According to PBEsol on rescaled r²SCAN geometries, the point defect O_i in hexagonal Ti3SiC2 (titanium silicon carbide) (#194) (additional low-energy O_i geometry, neighbours Si ×3 and Ti ×2, nearest pristine-lattice Si site at 1.77 Å) (remark: not checked against measurements; the lowest interstitial has a host atom off its site, which may take a high barrier to reach) has a ΔE vs. r2SCAN ground-state site (O coordinated by 6 Ti, off-site host C), excl. ZPE of -0.05 eV.